Simulation summary

O9 Rb2 Ti4 (space group C2/m) by r2SCAN → first-neighbor distance r(Ti–O) 1.72 Å, first-neighbor distance r(Rb–O) 2.81 Å